Calculated properties

r2SCANh, of the electrons alone, at long wavelengths predicts that Sr3WO6 in Cc has an optical anisotropy Δn of 0.014 and a refractive index n of 1.949.
r2SCAN, of the electrons alone, at long wavelengths predicts that Bi2As2O5S in P-1, No. 2 has an optical anisotropy Δn of 0.192 and a refractive index n of 2.423.
r2SCAN, of the electrons alone, at long wavelengths predicts that ilmenite sodium niobium oxide has an optical anisotropy Δn of 0.385 and a refractive index n of 1.936.
r2SCANh, of the electrons alone, at long wavelengths gives Mg3Si5As6 in R3, No. 146 an optical anisotropy Δn of 0.019 and a refractive index n of 2.978.
r2SCAN, of the electrons alone, at long wavelengths predicts that Al7O3(PO4)5 in P1, No. 1 has an optical anisotropy Δn of 0.009 and a refractive index n of 1.464.
r2SCANh, of the electrons alone, at long wavelengths gives strontium cyanamide in I4/mcm, No. 140 an optical anisotropy Δn of 0.219 and a refractive index n of 1.871.
Experimentally, CaGa2O4 (phase not stated) has a refractive index of 1.751 (at 589 nm, least principal value). r2SCANh, of the electrons alone, at long wavelengths gives calcium gallate in Pna21, No. 33 an optical anisotropy Δn of 0.041 and a refractive index n of 1.777.
HSE06, of the electrons alone, at long wavelengths predicts that bismuth magnesium titanate in P21/c, No. 14 has an optical anisotropy Δn of 0.066 and a refractive index n of 2.456.